According to r2SCAN, SrCeSiO5 [C2/c] has a calculated minimum direct band gap of 2.48 eV.
According to r2SCAN+rVV10, Lu5Au2Te2 [#64] has an EFG V_zz (Te) of -4.63 ×10²¹ V/m² and a tellurium electric field gradient (EFG) asymmetry parameter of 0.43.
According to r2SCAN+rVV10, K3VTe2Se2 [#42] has a calculated band gap of 0.9 eV.
At the r2SCAN+U+rVV10 level, WCl3 [#1] shows a mean Bader basin volume V_Bader of W of 14.1 Å^3 and a mean Bader basin volume V_Bader of Cl of 26.3 Å^3.
According to r2SCAN+rVV10, Mn2CrTiTe6 [#146] has a local magnetic moment on Cr of 3.34 μB and a local magnetic moment on Ti of 0.75 μB.
According to r2SCAN+rVV10, CdAl2Br8 [#12] has a conduction-band effective mass of 0.66 m0.
According to r2SCAN, BiPtSe [#198] has a reflectivity at 450 nm of 48 %, a reflectivity at 550 nm of 51 %, a reflectivity at 633 nm of 49 % and a reflectivity at 650 nm of 49 %.
At the r2SCAN+rVV10 level, Rb2SnP2 [#72] shows a Rb 4p orbital occupancy per atom of 6.0, a normalized first moment of the occupied Rb 4p projected density of states about the VBM of -11.67 eV, a Sn 5s orbital occupancy per atom of 1.2, a normalized first moment of the occupied Sn 5s projected density of states about the VBM of -7.75 eV, a Sn 5p orbital occupancy per atom of 2.3 and a P 3p orbital occupancy per atom of 4.2.